| Crystal | Symmetry | Functional | Volume [Å³/atom] |
|---|---|---|---|
| Cd3O2S | No. 164 | MACE-MPA-0 (machine-learned potential) | 15.8 |
| Ge2Bi2Te5 | No. 8 | DFT (PBE) | 33.5 |